According to AMSET without the carriers' screening of phonons (r2SCAN's bands fitted to HSE06's, with spin-orbit coupling), delafossite GaCuO2 in R-3m, #166 has a POP share of the total electron scattering rate at 600 K (pure crystal) of 93 %, a thermoelectric power factor (PF) anisotropy ratio, best/worst axis, with electron doping optimised for the best axis (AMSET, T = 600 K) of 1.5, an AMSET-calculated best-axis power factor (PF) at 600 K, maximized over electron concentration of 4.8 μW/(cm K²), an electron conductivity σn at 600 K (10¹⁹ electrons/cm³, AMSET) of 38 S/cm and a μe (n = 10¹⁹ cm⁻³, 600 K, AMSET) of 24 cm2/V·s.
According to AMSET without the carriers' screening of phonons (r2SCAN's bands fitted to HSE06's, with spin-orbit coupling), HgCu2SiSe2S2 in C2, #5 has a POP share of the total electron scattering rate at 600 K (pure crystal) of 95 %, a thermoelectric power factor (PF) anisotropy ratio, best/worst axis, with electron doping optimised for the best axis (AMSET, T = 600 K) of 1.7, an AMSET-calculated best-axis power factor (PF) at 600 K, maximized over electron concentration of 5.9 μW/(cm K²), an electron conductivity σn at 600 K (10¹⁹ electrons/cm³, AMSET) of 144 S/cm and a μe (n = 10¹⁹ cm⁻³, 600 K, AMSET) of 90 cm2/V·s.
At the AMSET without the carriers' screening of phonons (r2SCAN's bands fitted to HSE06's, with spin-orbit coupling) level, BeZn2O3 in Imm2, #44 shows a POP share of the total electron scattering rate at 600 K (pure crystal) of 92 %, a thermoelectric power factor (PF) anisotropy ratio, best/worst axis, with electron doping optimised for the best axis (AMSET, T = 600 K) of 1.1, an AMSET-calculated best-axis power factor (PF) at 600 K, maximized over electron concentration of 2.2 μW/(cm K²), an electron conductivity σn at 600 K (10¹⁹ electrons/cm³, AMSET) of 39 S/cm and a μe (n = 10¹⁹ cm⁻³, 600 K, AMSET) of 24 cm2/V·s.
At the AMSET without the carriers' screening of phonons (r2SCAN's bands fitted to HSE06's, with spin-orbit coupling) level, ordered Mg0.2Zn0.8Se in P3m1, #156 shows a POP share of the total electron scattering rate at 600 K (pure crystal) of 97 %, a thermoelectric power factor (PF) anisotropy ratio, best/worst axis, with electron doping optimised for the best axis (AMSET, T = 600 K) of 3.9, an AMSET-calculated best-axis power factor (PF) at 600 K, maximized over electron concentration of 3.8 μW/(cm K²), an electron conductivity σn at 600 K (10¹⁹ electrons/cm³, AMSET) of 126 S/cm and a μe (n = 10¹⁹ cm⁻³, 600 K, AMSET) of 79 cm2/V·s.
According to AMSET without the carriers' screening of phonons (r2SCAN's bands fitted to HSE06's, with spin-orbit coupling), InSb3Se6 in P21/m, #11 has a POP share of the total electron scattering rate at 600 K (pure crystal) of 94 %, a thermoelectric power factor (PF) anisotropy ratio, best/worst axis, with electron doping optimised for the best axis (AMSET, T = 600 K) of 17.2, an AMSET-calculated best-axis power factor (PF) at 600 K, maximized over electron concentration of 13.4 μW/(cm K²), an electron conductivity σn at 600 K (10¹⁹ electrons/cm³, AMSET) of 52 S/cm and a μe (n = 10¹⁹ cm⁻³, 600 K, AMSET) of 32 cm2/V·s.
According to AMSET without the carriers' screening of phonons (r2SCAN's bands fitted to HSE06's, with spin-orbit coupling), NaKTe in Pnma, #62 has a POP share of the total electron scattering rate at 600 K (pure crystal) of 99 %, a thermoelectric power factor (PF) anisotropy ratio, best/worst axis, with electron doping optimised for the best axis (AMSET, T = 600 K) of 1.1, an AMSET-calculated best-axis power factor (PF) at 600 K, maximized over electron concentration of 1.8 μW/(cm K²), an electron conductivity σn at 600 K (10¹⁹ electrons/cm³, AMSET) of 33 S/cm and a μe (n = 10¹⁹ cm⁻³, 600 K, AMSET) of 21 cm2/V·s.
At the AMSET without the carriers' screening of phonons (r2SCAN's bands fitted to HSE06's, with spin-orbit coupling) level, Zn2MgS3 in Cmc21, #36 shows a POP share of the total electron scattering rate at 600 K (pure crystal) of 95 %, a thermoelectric power factor (PF) anisotropy ratio, best/worst axis, with electron doping optimised for the best axis (AMSET, T = 600 K) of 1.1, an AMSET-calculated best-axis power factor (PF) at 600 K, maximized over electron concentration of 3.5 μW/(cm K²), an electron conductivity σn at 600 K (10¹⁹ electrons/cm³, AMSET) of 71 S/cm and a μe (n = 10¹⁹ cm⁻³, 600 K, AMSET) of 44 cm2/V·s.
According to AMSET without the carriers' screening of phonons (r2SCAN's bands fitted to HSE06's, with spin-orbit coupling), InSe3 in P1, #1 has a POP share of the total electron scattering rate at 600 K (pure crystal) of 91 %, a thermoelectric power factor (PF) anisotropy ratio, best/worst axis, with electron doping optimised for the best axis (AMSET, T = 600 K) of 3.8, an AMSET-calculated best-axis power factor (PF) at 600 K, maximized over electron concentration of 12.9 μW/(cm K²), an electron conductivity σn at 600 K (10¹⁹ electrons/cm³, AMSET) of 47 S/cm and a μe (n = 10¹⁹ cm⁻³, 600 K, AMSET) of 29 cm2/V·s.
According to AMSET without the carriers' screening of phonons (r2SCAN's bands fitted to HSE06's, with spin-orbit coupling), BeHgTe2 in I-42d, #122 has a POP share of the total electron scattering rate at 600 K (pure crystal) of 91 %, a thermoelectric power factor (PF) anisotropy ratio, best/worst axis, with electron doping optimised for the best axis (AMSET, T = 600 K) of 5.9, an AMSET-calculated best-axis power factor (PF) at 600 K, maximized over electron concentration of 35.7 μW/(cm K²), an electron conductivity σn at 600 K (10¹⁹ electrons/cm³, AMSET) of 50 S/cm and a μe (n = 10¹⁹ cm⁻³, 600 K, AMSET) of 31 cm2/V·s.
According to AMSET without the carriers' screening of phonons (r2SCAN's bands fitted to HSE06's, with spin-orbit coupling), ordered AlSb0.5P0.5 in I-42d, #122 has a POP share of the total electron scattering rate at 600 K (pure crystal) of 88 %, a thermoelectric power factor (PF) anisotropy ratio, best/worst axis, with electron doping optimised for the best axis (AMSET, T = 600 K) of 1.5, an AMSET-calculated best-axis power factor (PF) at 600 K, maximized over electron concentration of 33.7 μW/(cm K²), an electron conductivity σn at 600 K (10¹⁹ electrons/cm³, AMSET) of 129 S/cm and a μe (n = 10¹⁹ cm⁻³, 600 K, AMSET) of 81 cm2/V·s.
According to AMSET without the carriers' screening of phonons (r2SCAN's bands fitted to HSE06's, with spin-orbit coupling), AlCdSbTe in R3m, #160 (temperature: 600, bands: hse06, carriers: electrons, doping: 19) has a POP share of the total electron scattering rate at 600 K (pure crystal) of 91 %, an inverse electron lifetime due to polar phonons in the impurity-free crystal at 600 K of 29.1 per ps, an electron conductivity σn at 600 K (10¹⁹ electrons/cm³, AMSET) of 352 S/cm and a Seebeck coefficient calculated with AMSET at 600 K and an electron concentration of 10¹⁹ cm⁻³ of -164 uV/K.
According to AMSET without the carriers' screening of phonons (r2SCAN's bands fitted to HSE06's, with spin-orbit coupling), AgZn2BO4 in I-42m has a POP share of the total electron scattering rate at 600 K (pure crystal) of 96 %, a thermoelectric power factor (PF) anisotropy ratio, best/worst axis, with electron doping optimised for the best axis (AMSET, T = 600 K) of 1.1, an AMSET-calculated best-axis power factor (PF) at 600 K, maximized over electron concentration of 2.4 μW/(cm K²), an electron conductivity σn at 600 K (10¹⁹ electrons/cm³, AMSET) of 36 S/cm and a μe (n = 10¹⁹ cm⁻³, 600 K, AMSET) of 23 cm2/V·s.